Simulation summary

At the r2SCAN on HSE06 geometries level, a fluorine dopant on an oxygen site neighboring a gallium dopant on a magnesium site in periclase (MgO) (charge +1, spin 1/2, about C4v symmetry, nucleus: F with 5 Mg at 1.95 to 2.21 Å, part of the defect, 2.55 Å from the atom with the most spin) (remark: this charge is never the stable one; in a test radical the isotropic part was over 25% off the all-electron value) shows a ¹⁹F isotropic hyperfine interaction A_iso of 1004 MHz and an axial component b of the fluorine-19 hyperfine interaction (A∥ = a_iso + 2b) of 77.4 MHz. According to HSE06, S on Si's site with added H near the interface of SiO2 on Si0.75Ge0.25(001) strained to Si (3.9 angstroms inside the Si0.75Ge0.25 from interface 1) (remark: one site in one model; one charge is only metastable; this method missed its lab check) has a thermodynamic charge-state transition energy (0/-1) from the valence band top of Si0.75Ge0.25 of 0.97 eV. At the r²SCAN level, a free-standing 1.3 nm thick (0001) film of TaN [P-6m2] (9 atomic layers, both faces Ta-terminated, with 6.7 H atoms/nm² adsorbed in an ordered layer on the top face, 300 K, current along [11-20], by projection on atomic spheres) (remark: a slightly lower magnetic state may exist) shows a G_ads/G_total (ballistic, adsorbed H) of 0.0 %, a fraction of the ballistic conductance carried by layer 1 from the top (Ta) of 7.7 %, a fraction of the ballistic conductance carried by layer 2 from the top (N) of 0.8 %, a fraction of the ballistic conductance carried by layer 3 from the top (Ta) of 2.3 %, a fraction of the ballistic conductance carried by layer 4 from the top (N) of 0.2 % and a fraction of the ballistic conductance carried by layer 5 from the top (Ta) of 2.7 %. According to r2SCAN on HSE06 geometries, a rhodium dopant on a hafnium site in monoclinic HfO2 [P2_1/c] (spin-3/2 center with charge +2 and roughly C1 symmetry) (remark: a lower, rearranged state exists) has a summed spin population Σρ(Hf) of -0.03 electrons, a summed spin population Σρ(O) of 1.92 electrons and a summed spin population Σρ(Rh) of 1.11 electrons. At the rev-vdW-DF2 level, C6H8 (1,3-cyclohexadiene) adsorbed on Rh(111) precovered by 7.9 CO per nm² (1.01 nm² cell, chd: 1,3-cyclohexadiene) shows a net charge of the adsorbed species by Bader analysis of 0.31 e, a Δφ on adsorption of -1.08 eV and a wavenumber of the stiffest harmonic adsorbate mode of 3146 cm⁻¹. At the ωB97M-V/C-PCM//B3LYP-D4 level, the acetic acid-assisted hydrolysis of the Si-N bond of Si(NH2)3-N(SiH3)2 (a cluster model of silicon nitride) in aqueous solution (microsolvated by 3 extra waters, 1 mol/L etchant, associative route, not the most favorable path found) (remark: this method missed its lab check; ωB97M-V's Si-N barriers are far below those from measured etch rates) shows a maximum Gibbs energy rise from the reactants or any minimum to a later transition state at 25 °C of 59.2 kJ/mol. At the HSE06 level, B on Al's site next to Be on Al's site in wurtzite AlN [P63mc] (charge 0, spin 1/2, about C1 symmetry, nucleus: N with 4 Al at 1.87 to 1.90 Å, 2.93 Å from the atom with the most spin) shows a local p-channel spin population (PAW-sphere projection) of 0.017 electrons. At the RPBE//rev-vdW-DF2 level, *HCHO → *CH2 + *O on Ru(0001) predosed with oxygen to 11.8 atoms nm⁻² (1.02 nm² surface supercell) (remark: not checked against measurements) shows a ΔE_r (each adsorbed species calculated separately) of 0.05 eV. At the r²SCAN level, a calcium dopant on an yttrium site neighboring a silicon dopant on an yttrium site in cubic Y2O3 (charge 0, on the Y site with 6 O at 2.25 to 2.33 Å, atom: O with 1 Si at 1.67 Å, 2 Y at 2.53 to 2.55 Å and 1 Ca at 2.78 Å, 1.7 Å from the defect) shows an O Bader charge q (ground state) of -1.60 e and a Bader charge difference Δq of O (defective minus pristine crystal) of -0.13 e. At the PBEsol on HSE06 geometries level, a gallium dopant on a silicon site neighboring a magnesium dopant on a silicon site in α-quartz SiO2 [P3_221] (charge 0, spin 1/2, about C1 symmetry, nucleus: O with 1 O at 1.33 Å and 1 Mg at 2.13 Å, part of the defect and with the most spin) shows an a_iso(¹⁷O) of -22.0 MHz, an anisotropic part b of the ¹⁷O hyperfine interaction (A∥ = a_iso + 2b) of -102 MHz, a ¹⁷O nuclear quadrupole coupling e²Qq/h of 16.6 MHz and a Voronoi spin population of the atom of 0.603 electrons. At the ωB97X-D3(BJ) level, Rh(acac)(COD) + BCl3 → Rh(COD)Cl + BCl2OC(CH3)(CHC(CH3)(O)) (gas phase) (acac: acetylacetonate, cod: 1,5-cyclooctadiene) shows a ΔS_rxn at 298 K and 1 bar of 18.5 J/(mol K) and a ΔZPE of reaction of 2.9 kJ/mol. According to ωB97X-D3(BJ), the product complex (PC) for the ligand exchange HfI4(g) + Ga(CH3)3(g) → Hf(CH3)I3(g) + Ga(CH3)2I(g) (calculated as a singlet) has a S − S(separated reactants) at 298 K and 1 bar of -159.6 J/(mol K), an internuclear distance R(I–Ga) of the additional bond between the two reactant fragments of 2.68 Å, an I-Ga Mayer bond order (extra bond between the reactants) of 0.54 and a Hirshfeld charge of the first reactant fragment of 0.04 e. According to r²SCAN, CoPtO2 [R-3m] (delafossite-type, uniaxial tensile stress along [10-10], remaining stresses zero) has a lateral strain normal to both the tensile axis and [-12-10] at 1% elongation of -0.1 %, a lateral strain normal to both the tensile axis and [-12-10] at 2.5% elongation of -0.4 %, a lateral strain normal to both the tensile axis and [-12-10] at 5% elongation of -0.7 %, a lateral strain normal to both the tensile axis and [-12-10] at 7.5% elongation of -1.1 %, a lateral strain normal to both the tensile axis and [-12-10] at 10% elongation of -1.4 % and a lateral strain normal to both the tensile axis and [-12-10] at 12.5% elongation of -1.7 %. According to r2SCAN on HSE06 geometries, a carbon dopant on an oxygen site neighboring a titanium dopant on a gallium site in β-Ga2O3 (charge 0, spin 1/2, on the Ga site with 6 O at a mean 2.00 Å and the O site with 3 Ga at a mean 1.87 Å, about Cs symmetry, nucleus: O with 3 Ga at 1.87 to 2.08 Å and 1 Ti at 2.14 Å, 2.86 Å from the atom with the most spin, mean of 2 alike) (remark: this charge is never the stable one) has a ¹⁷O nuclear quadrupole coupling e²Qq/h of -2.50 MHz and a Voronoi spin population of the atom of 0.010 electrons. At the PBEsol + harmonic transition-state theory on rescaled r2SCAN geometries and vibrations level, diffusion of interstitial nitrogen in Ta2C [P-3m1] (fastest direction, in the (001) plane, at 1 bar N2, assuming a dilute solution and no compound formation) (remark: not checked against measurements; one saddle of the network is mostly a move of host atoms, with an assumed prefactor; beyond the dilute limit, so only a formal value) shows a base-10 logarithm of the permeability in atoms per meter per second at 100 °C of 3.0, a base-10 logarithm of the permeability in atoms per meter per second at 400 °C of 9.6 and a base-10 logarithm of the permeability in atoms per meter per second at 800 °C of 12.7. According to r2SCAN+rVV10, the etch step (*N)2(*NH)SiF + H2O(g) → (*N)2SiF(OH)···*NH2 (H2O adding across the Si-N back bond (to *NH)) on amorphous Si3N4 with surface concentrations [F] = 4.3 nm⁻² and [NH] = 4.3 nm⁻² (Si with F at 1.59 Å and N at 1.69, 1.80 and 1.84 Å in the initial state, 1.16 nm² per cell) (remark: its edge-sharing tetrahedra may be unusually reactive; one patch of a glass that a learned potential made; one site of one small amorphous model; other bonds change too; the surface is metastable, as it has a lower form) has a ΔE_ZPE for forming the product from the separated reactants of 0.13 eV. At the r2SCAN-D4//ωB97X-D3(BJ) level, the addition reaction OsO4 + H2S → OsO3(OH)(SH) in the gas phase (remark: not checked against measurements) shows an activation enthalpy ΔH‡ at 298 K for the singlet pathway from isolated reactants of 91.4 kJ/mol. According to PBEsol ΔSCF on r2SCAN+rVV10 geometries, a surface O atom (bonded to 2 Al, and to Zn of the adsorbate; level with the adsorbate-free surface's top heavy atom; one of 2 alike) beside the adsorbed product of the step O-H* + O-ZnEt* → (O)2Zn* + C2H6 (earlier: ZnEt2 binds at O-H and loses Et as C2H6) on hydroxylated α-Al2O3(0001) surface with 15.3 bridging OH groups per nm² (adsorbed at an areal density of 0.73/nm²) (remark: its lab check passed, but had no case like this; the product may have lower forms) has an O 1s BE (vs. E_vac of the adsorbate-free surface, one-point calibration to experiment) of 533.92 eV and a XPS chemical shift of O 1s from the substrate component of -0.42 eV. At the RPBE//rev-vdW-DF2 level, the O*-driven removal of the hfac ligand from Ir(hfac)* as adsorbed CF3C(O)2CHC(CF3)O on iridium(100), leaving Ir* (hfac: hexafluoroacetylacetonate) (remark: only an estimate, as no saddle converged) shows a reaction barrier referenced to the separately adsorbed reactants of 1.12 eV. According to r²SCAN, potassium diffusion by exchange with a vacancy in AlMo3 [Pm-3n] (substitutional on the Mo site, paired with a Mo vacancy, chemical potentials limited by the elemental phases or spontaneous vacancy formation, competing compounds neglected) (remark: this method missed its lab check; diffusion in real samples may be far faster) has an activation energy of diffusion with equilibrium vacancies, Mo-rich of 5.44 eV and an activation energy of diffusion with equilibrium vacancies, Al-rich of 5.10 eV. According to rev-vdW-DF2, an ordered monolayer of the phosphonic acid C10H6F17O3P (R-PO(OH)2 → RPO3* + H2, R = 1H,1H,2H,2H-perfluorodecyl) on clean Ta(110) (molecules packed at 2.61 per nm², 1 to a cell) (remark: this kind of calculation missed its lab check) has a height of the monolayer's topmost atom above that of the uncoated surface, excluding hydrogen atoms of 12.3 Å. According to r2SCAN ΔSCF, a gallium-on-arsenic antisite defect neighboring a sulfur dopant on an arsenic site in ZB GaAs (charge -1, atom: As with 4 Ga at 2.43 to 2.48 Å, 4.0 Å from the defect) (remark: such values missed their lab check; one k-point can split like atoms by about 0.3 eV) has a change in arsenic 3d binding energy from its perfect-crystal value of -0.39 eV, an As 3d BE shift due to initial-state effects, relative to the perfect lattice of -0.37 eV and a final-state term of the As 3d CLS (referenced to the defect-free bulk) of -0.02 eV. According to LDA on PBEsol geometries, a random distribution of Ta on the Al sublattice of AlNi [Pm-3m] (starting from ferromagnetic order, with defects on 6% of aluminum positions, or 2.8 out of 100 sites in the crystal) has an average local moment magnitude of 0.00 Bohr magnetons and a largest local magnetic moment magnitude of 0.00 Bohr magnetons. At the HSE06 on r2SCAN geometries level, an O atom (bonded to 4 Zn; 2.50 Å from the defect) at an O vacancy with one H 4.0 Å away (charge -1; as H on metal; the missing O was bonded to 4 Zn; the metals nearest to the vacant site are In at 1.9 Å, Zn at 2.0 Å, Zn at 2.0 Å, Zn at 2.0 Å and In at 3.2 Å) in amorphous In-Zn mixed oxide with a molar In-to-Zn ratio of 1:5 (remark: such values missed their lab check; a learned potential made the glass; it may ionize in a larger cell; metals trap two of the electrons, and in HSE06 such forms are almost never as stable as charge +1; the sign means little, as η is near 1) shows a ¹⁷O C_Q of -2.74 MHz.